DFT results

(0001) ScInO3 surface [R-3]
functional: DFT (r2SCAN)
surface formation energy: 1.37 J m-2

Sc2AgSi2 [P4/mbm]
functional: anisotropic Eliashberg theory in r2SCAN
anisotropic Migdal–Eliashberg critical temperature Tc (r²SCAN, SOC-corrected where applicable): 0.5 K

Sc3SbTe2 [P-3m1]
functional: DFT (PBEsol)
phonon-limited electrical resistivity at room temperature in the lowest-resistivity direction: 36.66 μΩ-cm
ρ_max/ρ_min over crystal directions: 1.12
phonon-limited electrical resistivity at 77 K from the Ziman formula: 7.46 μΩ-cm
relative temperature coefficient of the electron-phonon resistivity, d(ln ρ)/dT, at room temperature: 0.351 % per K
Drude scattering time τ at room temperature: 6.3 fs
PBEsol plasma energy: 4.42 eV

(101) Ag2HgSiS4 surface [I-42m]
functional: r2SCAN+rVV10
surface formation energy: 0.46 J m-2

ordered BeGe0.5Si0.5P2 [I-4]
functional: DFT (r2SCAN)
high-frequency dielectric constant ε∞ (r2SCAN): 9.15

LiCuAl2S4 [I-4]
functional: DFT (r2SCAN)
TD-DFT reflectivity R at λ = 58.4 nm: 8.3 %
TD-DFT reflectivity R at λ = 30.4 nm: 0.19 %
absorption length at 58.4 nm (TDDFT): 20.7 nm
absorption length at 30.4 nm (TDDFT): 138.0 nm

Ca8Fe5Al3O20 [Pm]
functional: r2SCAN+U
cell volume per atom: 12.1 Å³ per atom

Ti4O3N [Pm-3m]
functional: r2SCAN, with independent particles
film k at 248 nm: 0.35
index of refraction of the film at 248 nm: 1.60